Computed values

[MACE-MPA-0 (machine-learned potential)] Ag3 Br2 Cl2 (P-1): E_form = -0.5 eV/atom
[PBEsol+DMFT] Ti15Te11Br (Cm): maximum long-time d-shell magnetic moment in the paramagnetic phase = 0.363 μB, max. instantaneous d moment = 1.743 μB
[PBEsol] ZrTiAg (P4/nmm), (100) surface, 10.4 Å film: workfunction = 3.6 eV
[PBEsol] Ba1 Cu1 Sn1 (P4/nmm), strontium-for-barium substitution, 1 in 8: ΔE_sub = 0.0 eV
[HSE06+D3(BJ)] Hf1 Te6 Ti2 (P-31c): electronic density of states near the Fermi level (within about 0.4 eV) = 0.289 states/eV per atom
[HSE06] Na2 O6 Si1 Te1 (R3), fluorine-for-oxygen substitution (4-fold site), 1 in 24: theoretical largest E_g near the Fermi energy = 2.058 eV, theoretical occupied-unoccupied gap = 1.679 eV, net magnetic moment of the simulation cell (spin only) = 1 μB, largest atomic spin magnetic moment = 0.183 μB
[rSCAN] Mg2ZrTiO6 (P21/c): directionally averaged hole effective mass (harmonic mean) = 0.819 m_0
[PBEsol] Co5 Mn1 Ni2 (P4/mmm), neutral nickel vacancy (next to 12 Co), 32-atom cell: electronic density of states near the Fermi level (within about 0.4 eV) = 1.267 states/eV per atom, spin polarization ratio near the Fermi energy = -24.10 %, net magnetic moment of the simulation cell (spin only) = 47.29 μB, largest atomic spin magnetic moment = 2.777 μB
[WC] Fe2Al3 (I4/mmm), (001) surface, 21.4 Å film: electronic density of states near the Fermi level (within about 0.2 eV) = 0.858 states/eV per atom, largest atomic spin magnetic moment = 0.000 μB, spin polarization ratio near the Fermi energy = -8.66 %
[PBEsol+DMFT] Ba3 Nb2 O9 Ti1 (P-3m1): maximum long-time d-shell magnetic moment in the paramagnetic phase = 0.194 μB, max. instantaneous d moment = 1.458 μB
[HSE06+D3(BJ)] ordered Hf0.5Ti0.5S1.5Se0.5 (Cm), phosphorus-for-sulfur substitution (site 6 of 6), 1 in 18 (remark: doubtful: it includes the strain energy of another functional's geometry): ΔE_sub = 2.8 eV
[TM] Cu2 La2 O5 (Pbam), (0 1 0) facet, 10.4 Å film (remark: doubtful: it includes the strain energy of another functional's geometry): surface formation energy = 0.9 J/m^2
[BEEF-vdW] Bi1 H1 Sr1 Zn1 (P3m1): theoretical minimum vertical band gap = 0.389 eV
[HSEsol] Cr9 Mo4 (R-3m): theoretical VBM–CBM gap = 0.0 eV
[r²SCAN+D3(BJ)] ordered In0.375Ga0.625Se0.5S0.5 (P1), neutral oxygen interstitial defect, 32-atom cell: greatest distance moved by any host atom = 0.462 Å
[HSE06] Zn2Cd2SSeTe2 (Amm2) (remark: doubtful: it includes the strain energy of another functional's geometry): mixing energy relative to Cd4SSeTe2 and Zn4SSeTe2 in the Amm2 structure = 12.18 meV atom⁻¹
[PET-OMat-S (machine-learned potential)] Hf1 Pt1 S2 Se2 (P-3m1), neutral hafnium-on-platinum antisite defect, 24-atom cell, from the pure elements (remark: doubtful: it includes the strain energy of another functional's geometry): formation energy = -2.1 eV
[r²SCAN+rVV10+SOC] Pd2AuSnSb (P3m1), Ga substituting for Sn, 1 in 6 (remark: doubtful: it includes the strain energy of another functional's geometry): ΔE_sub = -0.5 eV
[SevenNet-0 (machine-learned potential)] Na3As-type trisodium phosphide: E_form = -0.3 eV/atom; vs experiment: formation enthalpy = -32 kcal/mol, or -0.347 eV/atom (Na3As type)
[PBEsol] Fe5 Si1 (P-3m1): B_0 = 232 GPa
[PBEsol] ceria (CeO2) (Fm-3m), Pr substituting for Ce, 1 in 16: net magnetic moment of the simulation cell (spin only) = 1 μB, largest atomic spin magnetic moment = 1.055 μB
[r²SCAN-L] Ca1 Hf4 Zn5 (P4/mmm) (remark: doubtful: it includes the strain energy of another functional's geometry): E_form = -0.2 eV/atom
[HSE12s] Ag1 Ni1 O4 Pt1 (Imma): largest atomic spin magnetic moment = 1.357 μB
[TM] Cu1 S3 Sc1 Sn1 (Cmc21), (1 1 0) facet, 7.2 Å film: ionization potential = 5.0 eV